First-principles data

compound & symmetry & case & theory & remark & result \\
\hline
B1 LiBr & - & under an applied pressure of 0.5 GPa & PBE+D3(BJ) & doubtful & harmonic mean of the directional hole effective masses 0.990 m₀ \\
HgZn3S3Te & Cm & - & DFT-r2SCAN & doubtful & harmonic mean of the directional hole effective masses 0.447 m₀ \\
orthorhombic PbSrAsBr & Pmm2, #25 & under an applied pressure of 1.5 GPa & PBE+D3 & doubtful: it relaxed to a cell whose proportions differ from the given one's by over 8% & harmonic mean of the directional hole effective masses 0.798 m₀ \\
HfGeSi2O8 & I-4m2 & - & DFT-PBEsol & - & harmonic mean of the directional hole effective masses 2.066 m₀ \\
tetragonal InCuGeS₄ & I4̄, #82 & - & DFT (LDA) & - & harmonic mean of the directional hole effective masses 0.400 m₀ \\
rhombohedral SbNiO₃ & R3, #146 & - & DFT-PBE & doubtful & harmonic mean of the directional hole effective masses 2.280 m₀ \\
monoclinic GaInO₃ & Cm, #8 & ε_[010] = -1.5%, uniaxial & DFT-PBEsol & - & harmonic mean of the directional hole effective masses 2.857 m₀; ΔE vs. the undeformed cell 1.685 meV/atom; uniaxial stress (tension positive) -2.805 GPa \\
orthorhombic NbTaO₅ & Pmc2₁, #26 & - & DFT-PBE & doubtful & harmonic mean of the directional hole effective masses 4.261 m₀ \\